DFT results

At the r²SCAN level, CaMn2PN (space group Cmcm) shows a gap slope with pressure of -47.4 meV/GPa, a computed gap slope with log volume of 3.34 eV, a computed least direct gap slope with log volume of 2.95 eV, a log moment slope with log volume of 1.21 and a hydrostatic bulk modulus of 70.6 GPa.
At the r2SCAN+rVV10 level, K4CdAs2 (space group R-3m) shows a gap slope with pressure of 104 meV/GPa, a computed gap slope with log volume of -1.77 eV, a computed least direct gap slope with log volume of -2.03 eV and a hydrostatic bulk modulus of 17.0 GPa.
At the r2SCAN+U level, LiCrGe2O6 (space group C2/c) shows a gap slope with pressure of 31.9 meV/GPa, a computed gap slope with log volume of -3.70 eV, a computed least direct gap slope with log volume of -3.35 eV, a log moment slope with log volume of 0.09 and a hydrostatic bulk modulus of 116 GPa.
According to r²SCAN, CuO (space group P4_2/mmc) has a gap slope with pressure of -3.4 meV/GPa, a computed gap slope with log volume of 0.54 eV, a computed least direct gap slope with log volume of 0.00 eV, a log moment slope with log volume of 0.08 and a hydrostatic bulk modulus of 159 GPa.
At the r²SCAN level, Ba3GeO5 (space group P-43m) shows a gap slope with pressure of 18.7 meV/GPa, a computed gap slope with log volume of -1.44 eV, a computed least direct gap slope with log volume of -1.44 eV and a hydrostatic bulk modulus of 77.2 GPa.
At the r2SCAN+rVV10 level, SrIn2Te2Se2 (space group Cccm) shows a gap slope with pressure of -45.3 meV/GPa, a computed gap slope with log volume of 1.24 eV and a hydrostatic bulk modulus of 27.3 GPa.
At the r²SCAN level, Sr2TbCu2GaO7 (space group Ima2) (remark: 4f levels left out; 4f moments left out) shows a gap slope with pressure of 1.9 meV/GPa, a computed gap slope with log volume of -0.23 eV, a computed least direct gap slope with log volume of -0.43 eV, a log moment slope with log volume of 0.19 and a hydrostatic bulk modulus of 125 GPa.
According to r2SCAN+U, MnGa2MoO8 (space group Cmmm) has a gap slope with pressure of 2.5 meV/GPa, a computed gap slope with log volume of -0.47 eV, a computed least direct gap slope with log volume of -0.47 eV, a log moment slope with log volume of 0.41 and a hydrostatic bulk modulus of 189 GPa.
At the r2SCAN+rVV10 level, Sr2ZnBiAs (space group P2_1/m) shows a gap slope with pressure of 65.9 meV/GPa, a computed gap slope with log volume of -2.14 eV, a computed least direct gap slope with log volume of -2.14 eV and a hydrostatic bulk modulus of 32.5 GPa.
According to r2SCAN+rVV10, SrAg2SnSe2S2 (space group C2) has a gap slope with pressure of -49.5 meV/GPa, a computed gap slope with log volume of 1.97 eV, a computed least direct gap slope with log volume of 1.67 eV and a hydrostatic bulk modulus of 39.8 GPa.
According to r²SCAN, Y3BiRu4O14 (space group R-3m) has a gap slope with pressure of -1.7 meV/GPa, a computed gap slope with log volume of 0.34 eV, a computed least direct gap slope with log volume of -0.10 eV, a log moment slope with log volume of 0.53 and a hydrostatic bulk modulus of 201 GPa.
At the r2SCAN+U level, ScCrO3 (space group P2_13) shows a gap slope with pressure of 4.6 meV/GPa, a computed gap slope with log volume of -0.94 eV, a log moment slope with log volume of 0.28 and a hydrostatic bulk modulus of 203 GPa.
According to r2SCAN+rVV10, C20H36I2N4NiO2 (space group P-1) has a gap slope with pressure of 49.1 meV/GPa, a computed gap slope with log volume of -0.54 eV, a computed least direct gap slope with log volume of -0.59 eV and a hydrostatic bulk modulus of 11.0 GPa.
According to r2SCAN+rVV10, C10H8N2O7P2Sn3 (space group P-1) has a gap slope with pressure of -410 meV/GPa, a computed gap slope with log volume of 5.60 eV, a computed least direct gap slope with log volume of 5.08 eV and a hydrostatic bulk modulus of 13.7 GPa.
According to r2SCAN+rVV10, AgC3O2N4H3 (space group P-1) has a gap slope with pressure of -68.2 meV/GPa, a computed gap slope with log volume of 1.37 eV, a computed least direct gap slope with log volume of 1.24 eV and a hydrostatic bulk modulus of 20.1 GPa.
At the r2SCAN+rVV10 level, BaYBSe4 (space group P2_1/m) shows a gap slope with pressure of -17.3 meV/GPa, a computed gap slope with log volume of 0.80 eV, a computed least direct gap slope with log volume of -0.13 eV and a hydrostatic bulk modulus of 46.1 GPa.
According to r2SCAN+rVV10, Ba2Sr3CaS6 (space group C2/m) has a gap slope with pressure of -37.3 meV/GPa, a computed gap slope with log volume of 1.94 eV, a computed least direct gap slope with log volume of 2.10 eV and a hydrostatic bulk modulus of 52.0 GPa.
According to r2SCAN+rVV10, K5AuO2I2 (space group Pbam) has a gap slope with pressure of 145 meV/GPa, a computed gap slope with log volume of -3.92 eV, a computed least direct gap slope with log volume of -4.21 eV and a hydrostatic bulk modulus of 27.0 GPa.
At the r²SCAN level, Na2H4Te2O7 (space group P-1) shows a gap slope with pressure of 4.6 meV/GPa, a computed gap slope with log volume of -0.09 eV, a computed least direct gap slope with log volume of -0.10 eV and a hydrostatic bulk modulus of 20.2 GPa.
According to r2SCAN+U, V5O9 (space group P1) has a gap slope with pressure of -19.8 meV/GPa, a computed gap slope with log volume of 3.96 eV, a computed least direct gap slope with log volume of 3.94 eV, a log moment slope with log volume of 0.24 and a hydrostatic bulk modulus of 201 GPa.
At the r2SCAN+rVV10 level, Sr2CaP2 (space group Cmc2_1) shows a gap slope with pressure of -24.7 meV/GPa, a computed gap slope with log volume of 1.00 eV, a computed least direct gap slope with log volume of 1.00 eV and a hydrostatic bulk modulus of 40.6 GPa.
According to r2SCAN+rVV10, LaSbS2Br2 (space group P2_1/c) has a gap slope with pressure of -21.7 meV/GPa, a computed gap slope with log volume of 0.52 eV, a computed least direct gap slope with log volume of 1.03 eV and a hydrostatic bulk modulus of 23.9 GPa.
According to r²SCAN, half-Heusler HfRhAs (space group F-43m) has a gap slope with pressure of 47.9 meV/GPa, a computed gap slope with log volume of -7.93 eV, a computed least direct gap slope with log volume of -7.93 eV and a hydrostatic bulk modulus of 165 GPa.
According to r2SCAN+U, TiVMoO6 (space group P4_2nm) has a gap slope with pressure of -17.1 meV/GPa, a computed gap slope with log volume of 4.00 eV, a computed least direct gap slope with log volume of 3.57 eV, a log moment slope with log volume of 0.34 and a hydrostatic bulk modulus of 234 GPa.